First-principles data

Task: estimate the optB88-vdW//rev-vdW-DF2 result for the step in which adsorbed CCCH2CH2CHO and adsorbed O react to give adsorbed CCCH2CH2CO and adsorbed OH on Ir(100) (remark: not checked against measurements).
Answer: reaction energy (each species adsorbed separately) -0.77 eV

Task: estimate the optB88-vdW//rev-vdW-DF2 result for cyclo[C(CHCHO)CHCHCHCH]_ads → cyclo[C(CHCO)CHCHCHCH]_ads + H_ads at the rhodium (100) surface (remark: not checked against measurements).
Answer: reaction energy (each species adsorbed separately) 0.04 eV